Calculated properties

orthorhombic Rb₃K₂I₅ (#71)
functional: HSE06
calculated smallest valence-to-conduction band gap at the same k-point: 4.174 eV

Hf4ZnAlO2 (P-6m2)
functional: PBEsol
remark: doubtful: it relaxed to a cell whose proportions differ from the given one's by over 8%
atomic volume: 15 Å³/atom

CsMgZn3As3 (Pmm2)
functional: LDA
remark: doubtful: it includes the strain energy of another functional's geometry
ΔE_f: -0.4 eV per atom

cubic ZrAgIn (#216)
functional: GAM
longitudinal wave speed c_L in a polycrystal: 3.903 km/s
transverse acoustic velocity v_T in polycrystalline form: 1.946 km/s
elastic Debye temperature θ_D: 224.7 K

monoclinic Nb₄MoWC₂N₄ (#8)
functional: r²SCAN
W–neighbour distance averaged over the 6 closest atoms: 2.190 Å
Mo–neighbour distance averaged over the 6 closest atoms: 2.197 Å

orthorhombic MgRhCuZn (#47)
functional: HSE06
lowest ω_opt(Γ) (< 0 if imaginary): 143.3 cm⁻¹

TiNiSi4 (R-3m), +1.5% uniaxial strain along [11-20]
functional: PBEsol
remark: without LO-TO splitting
highest optical phonon frequency at Γ: 417 cm⁻¹

tetragonal MgZnCuInS₄ (#82), +6.75% shear strain between [001] and [110]
functional: r²SCAN
remark: without LO-TO splitting
highest optical phonon frequency at Γ: 356 cm⁻¹

monoclinic Al₂Si₂O₇ (#12)
functional: vdW-DF-cx
ΔE_f: -3.0 eV per atom
measured: Al2Si2O7 (phase not stated): formation enthalpy = -767.5 kcal/mol, or -3.026 eV/atom (298 K)

L12 Pd₃Sn (#221), +2.4% biaxial strain in the (001) plane
functional: vdW-DF2
remark: without LO-TO splitting
highest optical phonon frequency at Γ: 155 cm⁻¹

Na2Ag2SeTe (P-6m2)
functional: PBEsol
K_0: 33 GPa

rhombohedral TiNbMoP₃ (#146)
functional: r²SCAN
remark: without LO-TO splitting
highest optical phonon frequency at Γ: 390 cm⁻¹